Calculated properties

Formula  Symmetry  Case  Method  Remark  Surface energy σ [J/m2]
V₃Te₃I(101̄4) slab  P3m1  -  r2SCAN+D4  may be polar  0.55
IrGe₂(311) slab  Cmce  -  r²SCAN  -  1.12
Mg2Zr3N5  Cmmm  (010) surface  r²SCAN  -  1.40
TaVO₄(110) slab  P2/c  -  r2SCAN+rVV10  -  1.64
K₂Sc₆Se₉(21̄1̄2) slab  P3̄1m  -  r²SCAN  -  0.40
Mg₂₅Al₂O₂₈(101̄7) slab  R3̄m  -  r²SCAN  -  1.10
Ba₂BiInSe₅(210) slab  Pnma  -  r2SCAN+rVV10  -  0.40
TiTaN₂(101̄1) slab  P6₃/mmc  -  r²SCAN  -  2.19
InMo3Re3Te6Se2  R3  (11-23) surface  r2SCAN+rVV10  -  0.51
Ti₂AlSi₃(113) slab  Amm2  -  r²SCAN  -  1.72
ordered CuIn₀.₇₅Ga₁.₂₅(301) slab  P4/mbm  -  PBEsol  perhaps lowered by a distortion  0.54
monoclinic TlInS₂(112) slab  -  -  r2SCAN+rVV10  -  0.42
LuAgI₄(111̄) slab  P2/c  -  r²SCAN  perhaps lowered by a distortion  0.10
C₂H₆ON₂(012) slab  P2₁/c  -  r2SCAN+rVV10  -  0.16
BaZnO₂(101̄0) slab  P3₁21  -  r²SCAN  -  0.98
YAgF₄(011̄1) slab  P3  -  r²SCAN  -  0.69
Zr₃Os₃GeP₂(112̄1) slab  P6̄2m  -  r²SCAN  -  1.88
ordered Mg₀.₅Hg₀.₅Te(011̄2) slab  R3̄m  -  r2SCAN+rVV10  -  0.26
CaLaAlTiO6  Pc  (012) surface  r²SCAN  -  1.47
Cd₂SiSeF₆(110) slab  I4̄2d  -  r²SCAN  -  0.33
CsLa₂RuTe₂(101̄0) slab  P3̄m1  -  r²SCAN  perhaps lowered by a distortion  0.16
(NH₄)₆Tl₃Mg₈RuF₂₇(100) slab  P1  -  r²SCAN  -  0.66
Pt₃InN(110) slab  Pm3̄m  -  r²SCAN  perhaps lowered by a distortion  0.27
RhIrP(201) slab  P4/nmm  -  r²SCAN  -  2.00